DFT results

Formula	Space group	Case	Method	Result
rutile iron(II) fluoride	P4₂/mnm, tetragonal	+1% (001) biaxial strain	r²SCAN	calculated smallest direct gap 1.167 eV
YLaAl2O6	P21/c	-	SevenNet-l3i5 (machine-learned potential)	volume 13.5 Å³/atom
InCuH2O2	P-4m2	-	GGA-PBE	volume 11.3 Å³/atom
barium oxide (BaO)	P4/nmm, tetragonal	-	rev-vdW-DF2	lowest optical phonon at the zone centre (negative if imaginary) 112.4 cm⁻¹